DFT results

We ran r2SCAN-D4//ωB97X-D3(BJ) on the gas-phase ligand exchange SiHCl3 + Zn(C2H5)2 → SiHCl2CH2CH3 + Zn(C2H5)Cl (remark: not checked against measurements) and found that its 298 K activation enthalpy for the singlet channel measured from the separated-reactant asymptote is 61.4 kJ/mol.
We ran CCSD(T)//PBE0-D3(BJ) on the gas-phase reaction GaMe3 + H2S → GaMe2(SH) + CH4 (remark: not checked against measurements; the barrier from the reactants' complex may be much higher) and found that its ΔH^‡ at 298 K for one step, referenced to isolated reactants is 50.9 kJ/mol.
We ran ωB97M-V//PBE0-D3(BJ) in PySCF on the gas-phase reaction Mg(NEtMe)2 → MgH(NEtMe) + MeN=CHMe (remark: not checked against measurements; the saddle lies below the separated products) and found that its enthalpy of activation at 298 K (one step) is 118.8 kJ/mol.
We ran CCSD(T)//PBE0-D3(BJ) on the gas-phase reaction SiEt4 + HF → SiEt3F + C2H6 (remark: not checked against measurements; the barrier from the reactants' complex may be much higher) and found that its ΔH^‡ at 298 K for one step, referenced to isolated reactants is 157.6 kJ/mol.
We ran ωB97M(2)//PBE0-D3(BJ) on the gas-phase reaction Rh(MeCp)(cod) + H2 → RhH(cod) + MeCpH (cod: 1,5-cyclooctadiene) (remark: not checked against measurements; the saddle lies below the separated products; oxidative addition wasn't searched) and found that its ΔH^‡ at 298 K for one step, referenced to isolated reactants is 173.2 kJ/mol.
When the gas-phase reaction Bi(OEt)3 → Bi(OH)(OEt)2 + C2H4 is calculated with CCSD(T)//PBE0-D3(BJ) (remark: not checked against measurements), the enthalpy of activation at 298 K (one step) is 251.9 kJ/mol.
We ran r2SCAN-D4//PBE0-D3(BJ) on the gas-phase reaction MoOCl3 + NH3 → MoOCl2(NH2) + HCl (remark: not checked against measurements; the saddle lies below the separated products; the barrier from the reactants' complex may be much higher) and found that its ΔH^‡ at 298 K for one step, referenced to isolated reactants is 34.5 kJ/mol.
When the gas-phase reaction ZrMe4 + H2O → ZrMe3(OH) + CH4 is calculated with PBE0-D3(BJ) (remark: not checked against measurements; the reactants first form a complex; the barrier from the reactants' complex may be much higher), the ΔH^‡ at 298 K for one step, referenced to isolated reactants is -16.6 kJ/mol and the ΔS‡ (298 K, 1 bar), one step, relative to separated reactants is -144 J/(mol K).
When the gas-phase reaction Fe(acac)3 + HF → FeF(acac)2 + Hacac (acac: acetylacetonato) is calculated with ωB97M(2)//ωB97M-V (remark: not checked against measurements; a ground state's spin is unsure; the barrier from the reactants' complex may be much higher), the ΔH^‡ at 298 K for one step, referenced to isolated reactants is 37.5 kJ/mol.
We ran CCSD(T)//PBE0-D3(BJ) on the gas-phase reaction TeI2 + H2O → TeI(OH) + HI (remark: not checked against measurements; the barrier from the reactants' complex may be much higher) and found that its ΔH^‡ at 298 K for one step, referenced to isolated reactants is 150.4 kJ/mol.
We ran r2SCAN-D4//PBE0-D3(BJ) on the gas-phase reaction SiH3Cl + HF → SiH3F + HCl (remark: not checked against measurements; the barrier from the reactants' complex may be much higher) and found that its ΔH^‡ at 298 K for one step, referenced to isolated reactants is 90.9 kJ/mol.
We ran ωB97M-V//PBE0-D3(BJ) on the gas-phase reaction AlH(CH3)F → Al(CH2)F + H2 (remark: this method missed its lab check on main-group barriers) and found that its activation enthalpy at 298 K (one step) is 319.7 kJ/mol.